[r2SCAN ΔSCF on r2SCAN+rVV10 geometries] Ru(0001) surface with a 1/4 ML p(2×2) oxygen adlayer in hcp hollow sites, O atom (in CO; bonded to C) of reacted Cr(CO)6 (split into C5CrO5 (on Ru) and CO (on Ru)), adsorbed at an areal density of 0.99/nm² (remark: its lab check passed, but had no case like this; other products may be lower): oxygen 1s electron binding energy below the Fermi level after calibration against a single experimental peak = 531.74 eV
[PBEsol ΔSCF on r2SCAN+rVV10 geometries] OH-terminated m-ZrO2(-111) (4.5 bridging OH nm⁻²), surface O atom (bonded to 2 H and Zr; donating an H bond to O, donating an H bond to S; 0.6 Å above the adsorbate-free surface's top heavy atom) beside reacted H2S (split into SH (on Zr) and H (on O)), adsorbed at an areal density of 0.75/nm² (remark: its lab check passed, but had no case like this; other products may be lower): O 1s XPS peak position on a binding-energy scale zeroed at the adsorbate-free surface's vacuum level and calibrated with one measured line = 537.74 eV, binding energy offset of the oxygen 1s photoemission peak from the substrate's own peak = 2.91 eV
[PBEsol ΔSCF on r2SCAN+rVV10 geometries] hydroxylated α-Al2O3(0001), with 15.3 bridging OH per nm², surface O atom (bonded to 2 Al, and to Si of the adsorbate; accepting an H bond from O; 0.1 Å above the adsorbate-free surface's top heavy atom) beside the adsorbed product of the step O-H* + SiH2Cl2 → O-SiH2Cl* + HCl, coverage 0.73 per nm² (remark: its lab check passed, but had no case like this; the product may have lower forms): O 1s XPS peak position on a binding-energy scale zeroed at the adsorbate-free surface's vacuum level and calibrated with one measured line = 535.55 eV, binding energy offset of the oxygen 1s photoemission peak from the substrate's own peak = 1.21 eV
[PBEsol ΔSCF on r2SCAN+rVV10 geometries] (101) face of alpha-cristobalite SiO2 carrying 4.9 hydroxyls per square nanometre as single silanols, O atom (in C2HO3Ru; bonded to H and Ru; accepting an H bond from O) of the adsorbed product of the step O-Ru(C5H5)(CO)2* + H2O → O-Ru(OH)(CO)2* + CpH (earlier: RuCpEt(CO)2 binds at O-H and loses Et as C2H6), adsorbed at an areal density of 0.61/nm² (remark: its lab check passed, but had no case like this; the product may have lower forms): O 1s XPS peak position on a binding-energy scale zeroed at the adsorbate-free surface's vacuum level and calibrated with one measured line = 537.83 eV, binding energy offset of the oxygen 1s photoemission peak from the substrate's own peak = -0.11 eV
[HSE06 ΔSCF on r2SCAN+rVV10 geometries] amorphous HfO2 with 6.7 OH per nm², O atom (bonded to Mo; accepting an H bond from O) of intact adsorbed MoO2Cl2, coverage 0.84 per nm² (remark: its lab check passed, but had no case like this; one small patch, and a learned potential made the glass; less sure, as electrons probably drifted into a level that the hole pulls down): O 1s XPS peak position on a binding-energy scale zeroed at the adsorbate-free surface's vacuum level and calibrated with one measured line = 535.80 eV, binding energy offset of the oxygen 1s photoemission peak from the substrate's own peak = 1.45 eV
[PBEsol ΔSCF on r2SCAN+rVV10 geometries] bare TiN(100), O atom (bonded to O, and to Ti of the surface; one of 2 alike) of intact adsorbed O2, coverage 0.86 per nm² (remark: its lab check passed, but had no case like this): oxygen 1s electron binding energy below the Fermi level after calibration against a single experimental peak = 531.22 eV
[HSE06 ΔSCF on r2SCAN+rVV10 geometries] NH2/H-terminated Si(100)-(2×1) (one of each per dimer, all NH2 on the same side of the dimer row), O atom (in Cl2MoO; bonded to Mo) of reacted MoO2Cl2 (split into Cl2MoO (on N) and O (on Si)), adsorbed at an areal density of 0.85/nm² (remark: its lab check passed, but had no case like this; other products may be lower): O 1s XPS peak position on a binding-energy scale zeroed at the adsorbate-free surface's vacuum level and calibrated with one measured line = 534.68 eV
[HSE06 ΔSCF on r2SCAN+rVV10 geometries] a-InGaZnO4 with OH coverage of 6.9 nm⁻², surface O atom (bonded to Ga, and to Si of the adsorbate; 0.4 Å below the adsorbate-free surface's top heavy atom; one of 2 alike) beside the adsorbed product of the step O-H* + O-SiHCl2* → (O)2SiHCl* + HCl (earlier: SiHCl3 binds at O-H and loses Cl as HCl), adsorbed at an areal density of 0.86/nm² (remark: its lab check passed, but had no case like this; one small patch, and a learned potential made the glass; the surface is metastable, as it has a lower form; the product may have lower forms): O 1s XPS peak position on a binding-energy scale zeroed at the adsorbate-free surface's vacuum level and calibrated with one measured line = 536.01 eV, binding energy offset of the oxygen 1s photoemission peak from the substrate's own peak = 1.47 eV
[r2SCAN ΔSCF on r2SCAN+rVV10 geometries] clean Mo(110), O atom (bonded to C, and to 2 Mo of the surface; one of 2 alike) of intact adsorbed tricarbonyl(1,3-cyclohexadiene)ruthenium, adsorbed at an areal density of 0.89/nm² (remark: its lab check passed, but had no case like this): oxygen 1s electron binding energy below the Fermi level after calibration against a single experimental peak = 531.33 eV
[r2SCAN ΔSCF on r2SCAN+rVV10 geometries] clean Cu(100), O atom (in O2; bonded to O, and to 2 Cu of the surface; one of 2 alike) of reacted O3 (split into O (on Cu) and O2 (on Cu)), adsorbed at an areal density of 0.99/nm² (remark: other products may be lower): oxygen 1s electron binding energy below the Fermi level after calibration against a single experimental peak = 530.27 eV
[PBEsol ΔSCF on HSE06 geometries] ZrO2/SiO2 on Si(001), mean line of the regular O atoms inside the amorphous SiO2 on the channel's upper face in a stack (remark: one small model of the interface): O 1s core-electron binding energy (CEBE) from the Si VBM, anchored to one measured line = 532.42 eV
[r2SCAN ΔSCF on r2SCAN+rVV10 geometries] Ir(111) with a quarter monolayer of O adsorbed at fcc hollows in a (2×2) pattern, surface O atom (bonded to H, and to Si of the adsorbate; 2.1 Å above the adsorbate-free surface's top heavy atom) beside reacted SiH3 (split into Si (on Ir and O), OH (with O from the slab, with no bond to the surface) and 2 × H (on Ir)), adsorbed at an areal density of 0.98/nm² (remark: its lab check passed, but had no case like this; other products may be lower): oxygen 1s electron binding energy below the Fermi level after calibration against a single experimental peak = 532.52 eV